Calculated properties

formula; theory; remark; result
Sb diffusion along the (10-12)[1-210] symmetric tilt grain boundary in hcp Ru; DFT (r2SCAN); this method missed its lab check; "sum of migration energy along [1-210] and any defect formation energy 3.44 eV; sum of migration energy along [10-1-1] and any defect formation energy 3.91 eV; minimum activation energy over directions, referenced to bulk diffusion -1.30 eV; ΔQ + E_seg for the direction of lowest activation energy, with ΔQ = Q_gb − Q_bulk -1.67 eV"
Si transport along the Σ9 (114) symmetric [1-10]-tilt grain boundary in face-centered cubic Rh; DFT (r2SCAN); this method missed its lab check; "sum of migration energy along [1-10] and any defect formation energy 1.98 eV; sum of migration energy along [22-1] and any defect formation energy 2.17 eV; minimum activation energy over directions, referenced to bulk diffusion -0.88 eV; ΔQ + E_seg for the direction of lowest activation energy, with ΔQ = Q_gb − Q_bulk -1.28 eV"
Zr diffusion within the Σ5 symmetric tilt grain boundary with (210) boundary plane and [001] tilt axis in fcc Cu; RPBE; the same calculation in r2SCAN missed its lab check; "sum of migration energy along [001] and any defect formation energy 1.43 eV; sum of migration energy along [1-20] and any defect formation energy 1.70 eV"
C diffusion along the Σ9 (114)[1-10] symmetric tilt grain boundary in fcc Ir; RPBE; the same calculation in r2SCAN missed its lab check; "sum of migration energy along [1-10] and any defect formation energy 0.64 eV; sum of migration energy along [22-1] and any defect formation energy 2.12 eV; minimum activation energy over directions, referenced to bulk diffusion -0.85 eV; ΔQ + E_seg for the direction of lowest activation energy, with ΔQ = Q_gb − Q_bulk -2.41 eV"